compound	symmetry	system	theory	remark	result	lab value
cubic PbTiO3	Pm-3m	-	r2SCAN	-	shear modulus 103 GPa; Young's modulus 263 GPa	PbTiO3 (P4mm): Young's modulus = 81 GPa (298 K)
CdRh2O4	Fd-3m	-	r2SCAN+U	-	bulk elastic modulus 189 GPa	-
Al8As7N	F-43m	-	r2SCAN	-	magnetic moment 0.00 μB/atom	-
BaCu2Al3	Cmcm	-	r2SCAN+rVV10	-	magnetic moment 0.00 μB/atom	-
(130)-oriented Ca3Bi2O surface	Cmcm	-	r2SCAN	-	non-dissociative H2 adsorption energy with the r2SCAN functional -0.09 eV	-
Ti4BN2	Cmcm	-	PBEsol	-	magnetic moment 0.00 μB/atom	-
AgIn2SbTe2	I-4m2	-	r2SCANh	-	formation enthalpy -0.37 eV atom⁻¹	-
(101)-oriented Ba2Al7Si surface	P-4m2	-	r2SCAN	-	surface energy σ 0.85 J m-2	-
MnFe5Ge3	P-31m	-	r2SCAN	-	formation enthalpy 0.01 eV atom⁻¹	-
VFe6Ge	R-3m	-	r2SCAN	-	density ρ 7.89 g/cm^3; formation energy with respect to competing phases 29 meV atom⁻¹; crystal binding energy relative to isolated atoms 4.65 eV atom⁻¹; D(EF) 0.56 per eV per atom	-
Ag2BeGeSe4	I-4	-	the study of doping limits (r2SCAN+rVV10, against HSE06's band edges)	-	n-type pinning energy below the CBM 0.66 eV; p-type dopability limit above the valence band edge 0.06 eV	-
(100)-oriented Pd5Al3 surface	I4/mmm	-	r2SCAN	-	surface energy σ 1.51 J m-2	-
(010)-oriented Mg2ZnTe3 surface	Cc	-	r2SCAN+rVV10	-	valence band maximum below the vacuum level 5.95 eV	-
ErCu4Ag	F-43m	-	r2SCAN+rVV10	-	formation enthalpy -0.26 eV atom⁻¹	-
(11-2)-oriented TeSe4 surface	Cc	-	r2SCAN+rVV10	perhaps lowered by a distortion	surface energy σ 0.20 J m-2	-
CoPt3	Pm-3m	neutral Pt vacancy	r2SCAN+rVV10	-	total magnetic moment change ΔM upon vacancy formation -0.69 μ_B	-
Nb2CrB2	P4/mbm	-	r2SCAN	the magnetic order is undecided	maximum local moment m_max 0.34 μ_B; magnetization 0.03 T; unsigned degree of spin polarisation at EF 35 %; ferromagnetic stabilization energy relative to the lowest competing magnetic order 2 meV per magnetic atom	-
AgCuZnSiTe4	I-4	(001) surface	r2SCAN	-	surface energy σ 0.33 J m-2	-
As2O3	P21	scheme: MBD-FI, parts: layers	HSE06+TS (on r2SCAN+D4's structures)	-	E_exf (HSE06+TS) 14.07 meV Å⁻²	-
(02-21)-oriented CoZnSb2 surface	P-3m1	spin polarization neglected	r2SCAN	-	surface energy σ 0.82 J m-2	-
Sn4SCl6	Cm	-	HSE06	-	calculated smallest direct band-gap energy Eg,dir 2.80 eV	-
(110)-oriented CrGa4 surface	Im-3m	spin polarization neglected	r2SCAN	-	surface energy σ 1.59 J m-2	-
(001)-oriented BaIn2Sb4 surface	Pnma	-	r2SCAN+rVV10	-	valence band maximum below the vacuum level 3.38 eV	-
CaIr2P2	P3221	temperature: 300	Boltzmann equation in PET-OMAD, on a structure that the potential relaxed and DFT didn't	-	average phonon thermal conductivity at 300 K from Boltzmann transport with an ML potential 1.58 W m⁻¹ K⁻¹; lattice contribution to the thermal conductivity at 300 K, maximum over all directions (Boltzmann transport, machine-learnt potential) 2.57 W m⁻¹ K⁻¹; lattice thermal conductivity along the least conductive direction at 300 K (BTE, machine-learned potential) 1.09 W m⁻¹ K⁻¹; κL anisotropy (max/min) at 300 K from the phonon BTE with an ML potential 2.36; orientation-averaged phonon thermal conductivity at 300 K excluding phonon-isotope scattering (BTE with MLIP force constants) 1.60 W m⁻¹ K⁻¹; average phonon linewidth-to-frequency ratio at 300 K from the Boltzmann transport equation with a machine-learned interatomic potential 1.66 %	-